formula; space group; case; functional; static dielectric constant
rhombohedral Sr2LiO2Br; R-3m, no. 166; -; DFT-r2SCAN; 7.0
tetragonal MgCdPbZnSe4; I-4, no. 82; +1% uniaxial deformation along [110]; DFT-PBEsol; 11.2
monoclinic Ca6S5Se; C2/m, no. 12; -3% uniaxial deformation along [100]; DFT-r2SCAN; 10.7
triclinic InAl2Ga3N6; P1, no. 1; -; DFT-r2SCAN; 9.8
Na2SrPbBr6; R3; -; DFT-r2SCAN; 8.3
orthorhombic Rb4AuBr3; Cmmm, no. 65; -; r2SCAN+D4; 5.0
rhombohedral SrNiF6; R-3, no. 148; lattice fixed to that of CaNiF6; DFT-r2SCAN; 6.7
Be4Si3CN8; C2; -; DFT-PBEsol; 8.8